DFT results

| compound | case | theory | remark | TS distance between the H and Cl atoms that become bonded [Å] | TS distance between the Hf and O atoms that become bonded [Å] | TS bond length of the O–H bond that is cleaved [Å] | TS bond length of the Hf–Cl bond that is cleaved [Å] | lower bound on the size of the imaginary frequency along the reaction coordinate at the TS [1/cm] |
|---|---|---|---|---|---|---|---|---|
| amorphous SiO₂ surface with an OH density of 4.1 nm⁻² | reaction O-H* + HfCl4 → O-HfCl3* + HCl (first ligand exchange), 1.45 nm² supercell | r²SCAN+rVV10 | one patch of a glass that a learned potential made; the reference surface relaxed to a lower form | 1.44 | 2.30 | 1.39 | 2.69 | 393 |